formula  space group  theory  result
K3PbIrO6  R-3c  HSE06  theoretical minimum vertical gap between the valence and conduction bands 1.67 eV
tetragonal Mn2Ba2CsF11  No. 139  r2SCAN+U shifted to the HSE06 gap  lowest photon energy with direct absorption coefficient α_dir ≥ 1 μm⁻¹ 3.80 eV; theoretical blueshift of the absorption onset from the bandgap 0.10 eV; lowest photon energy with direct absorption coefficient α_dir ≥ 10 μm⁻¹ 6.53 eV; α_dir(589 nm) 0.00 per μm; theoretical maximum power conversion efficiency of a 0.5 μm thick solar cell from direct absorption 0.2 %
CsHgBr  Fmmm  r2SCAN+SOC  valence-band spin-splitting energy 0.00 meV; valence-band spin-splitting constant 0.00 eV Å; spin-splitting energy ΔE (CB) 0.00 meV; k-linear conduction-band spin-splitting coefficient 0.00 eV Å
triclinic VS2Br2  No. 2  r2SCAN+rVV10 shifted to the HSE06 gap  long-wavelength limit of the optical refractive index n_∞ 2.46; ion-clamped dielectric constant 6.04; refractive index at a wavelength of 589 nm 2.65; Δn(λ → ∞) 0.195; birefringence (λ = 589 nm) 0.275; lowest photon energy with direct absorption coefficient α_dir ≥ 1 μm⁻¹ 2.59 eV
tetragonal GaPtRhHf  No. 119  r2SCAN  elastic constant C11 244 GPa; elastic constant C12 203 GPa; elastic constant C13 160 GPa; elastic constant C33 323 GPa; elastic constant C44 70.0 GPa; elastic constant C66 157 GPa
CuPdF4  Pnc2  r2SCAN+U  net spin moment 0.00 μB/atom
orthorhombic La3Si4  No. 71  r2SCAN  PDOS(E_F) of lanthanum 5d orbitals per eV per atom of La 0.65; PDOS(E_F) of lanthanum 4f orbitals per eV per atom of La 0.11; PDOS(E_F) of silicon 3p orbitals per eV per atom of Si 0.25
rhombohedral Sn2Cu2Mg2La  No. 166  r2SCAN  occupation n_5d per La atom 2.3; mean energy of the filled lanthanum 5d states measured from the Fermi level -2.22 eV; occupation n_4f per La atom 0.1; mean energy of the filled lanthanum 4f states measured from the Fermi level -1.79 eV; occupation n_3d per Cu atom 9.8; mean energy of the filled copper 3d states measured from the Fermi level -3.28 eV
rhombohedral HfPu3Rb4S8  No. 166  r2SCAN+rVV10  average net Bader charge per Rb atom 0.79 e; average net Bader charge per Pu atom 1.72 e; average net Bader charge per Hf atom 2.23 e; average net Bader charge per S atom -1.32 e
triclinic MnNi4Li5O10  No. 2  r2SCAN+U  E_form -1.66 eV atom⁻¹
monoclinic Zn2Cu2Sr  No. 15  r2SCAN  real permittivity ε′ at 633 nm -14; imaginary part of the dielectric constant at a wavelength of 633 nm 12
triclinic K2CdCr2O8·2H2O  No. 2  r2SCAN shifted to the HSE06 gap  long-wavelength limit of the optical refractive index n_∞ 1.86; ion-clamped dielectric constant 3.45; refractive index at a wavelength of 589 nm 1.92; Δn(λ → ∞) 0.029; birefringence (λ = 589 nm) 0.030; Abbe number V_d 20